Computed values

HISS gives (V_N + H) near the interface of GaN(0001) with overlying Al2O3 (d = 4.1 Å into GaN, interface 1: Ga-polar GaN(0001)/Al2O3) (remark: one site in one model; a metastable level in HSE06; the same calculation in HSE06 missed its lab check) a thermodynamic charge transition level ε(+1/0) referenced to the GaN valence band maximum of 2.45 eV.